CrAg3La2Ca3F18 (P1) / r²SCAN / incompressibility: 69 GPa
Zn9Ag2Ca (I41/amd) / r²SCAN / incompressibility: 85 GPa
La3Tl (Pm-3m) / r²SCAN / incompressibility: 36 GPa
Mn2CoGe5 (P-4n2) / r²SCAN / incompressibility: 91 GPa
Sn4Cd4Sr3 (Immm) / r²SCAN / incompressibility: 45 GPa
Be2IrCo (Fm-3m) / r²SCAN / incompressibility: 204 GPa
Cs3Eu4AgMo8O32 (C2) / r²SCAN / incompressibility: 33 GPa
CoCeSi (P4/nmm) / r²SCAN / incompressibility: 72 GPa